{"formula": "bare Pd(111)", "case": "ordered monolayer of the phosphonic acid C12H27O3P (R-PO(OH)2 → RPO3H* + ½ H2, R = dodecyl), 3.81 molecules per nm², 1 per cell", "xc": "rev-vdW-DF2", "remark": "this kind of calculation missed its lab check; r2SCAN+rVV10's magnetism here may be an artefact; such tilts were far too large", "chain tilt with respect to the substrate normal [deg]": 50}
{"formula": "NiSi", "sg": "Pnma", "case": "migration of the Br interstitial, parallel to [010], the direction of highest diffusivity, at equilibrium Br replaces one Si and pushes it off its site", "xc": "r2SCAN+rVV10 + harmonic transition-state theory on rescaled r2SCAN geometries and vibrations", "remark": "not checked against measurements; the small cell strains the interstitial, raising its energy; the small cell strains the saddle, raising its energy; one saddle of the network is mostly a move of host atoms, with an assumed prefactor; most of the impurity would be trapped at vacancies, so a measured diffusivity would be lower; reaching this path from the most stable site may cost more", "log₁₀ D (D in m²/s) at 100 °C": -34.0, "log₁₀ D (D in m²/s) at 400 °C": -22.0, "log₁₀ D (D in m²/s) at 800 °C": -16.4, "Arrhenius activation energy Ea of diffusion at 400 °C [eV]": 1.99, "log₁₀ of the diffusivity prefactor in m²/s at 400 °C": -7.1}